| Compound | Space group | Method | Mass per unit volume [g/cm^3] | E_hull (compound itself excluded from the hull) [meV per atom] | Cohesive energy Ec [eV per atom] | DOS at the Fermi level [per eV per atom] |
|---|---|---|---|---|---|---|
| Ti2TaMoC4 | I-4m2 | r2SCAN | 8.40 | 58 | 7.39 | 0.29 |